Simulation summary

## LaCd$_{2}$HgSi (I4mm, #107)
HSE06 hybrid DFT results
calculated electronic band gap: 0.00 eV

## Cs$_{2}$CaI$_{4}$ (I4/mmm, #139), +1.6% biaxial strain in the (001) plane, other dimensions held
r2SCAN meta-GGA results
remark: without LO-TO splitting
highest phonon wavenumber at q = 0 (without LO–TO splitting): 167 cm⁻¹

## Pd$_{5}$AuCu$_{2}$ (I4/mmm, #139)
r²SCAN+SOC results
formation energy from the elements: -0.08 eV per atom

## ZrRh$_{2}$Cu (Fm$\bar{3}$m, #225), on the lattice of NbRh2Cu
optB86b-vdW results
DOS within ~0.2 eV of E$_{F}$: 0.864 states/eV per atom
average band velocity magnitude at E$_{F}$: 2.694 10⁵ m/s

## Hf$_{2}$ZrN (Immm, #71)
TM results
remark: doubtful: it includes the strain energy of another functional's geometry
formation energy from the elements: -0.97 eV per atom

## SbS$_{2}$ (C2, #5)
rVV10 results
remark: without LO-TO splitting
highest phonon wavenumber at q = 0 (without LO–TO splitting): 446 cm⁻¹

## Sn3STe5 (P3m1)
rVV10 results
remark: without LO-TO splitting
highest phonon wavenumber at q = 0 (without LO–TO splitting): 161 cm⁻¹

## Co$_{2}$MoSi$_{3}$ (P$\bar{4}$m2, #115)
HSE06 hybrid DFT results
remark: without LO-TO splitting
highest phonon wavenumber at q = 0 (without LO–TO splitting): 424 cm⁻¹

## CrSiTe$_{3}$ (chromium silicon tritelluride) (R$\bar{3}$, #148), +2.4% uniaxial strain along [1-100]
r²SCAN+D3(BJ) results
average strain perpendicular to the loading direction: -0.646 %

## MgCd$_{2}$S$_{3}$ (Immm, #71)
revTPSS results
calculated electronic band gap: 0.89 eV

## AgAlO2 (P63/mmc), +2% biaxial strain in the (0001) plane
r²SCAN0 results
calculated minimum direct band gap: 5.286 eV

## B1 aluminium nitride
HSE06 hybrid DFT results
calculated electronic band gap: 6.12 eV
lab value: AlN (wurtzite, P63mc): band gap 6.2 eV (300 K, direct)